DFT results

Task: estimate the r2SCAN+U result for NiMgLa<sub>2</sub>O<sub>6</sub> (R-3).
Answer: Ni–O nearest-neighbor distance 1.87 Å, Mg–O nearest-neighbor distance 2.02 Å and La–O nearest-neighbor distance 2.46 Å

Task: estimate the r2SCAN meta-GGA result for SnRb<sub>4</sub>O<sub>4</sub> (P-1).
Answer: isochoric specific heat capacity (298 K) 0.381 J/(g K)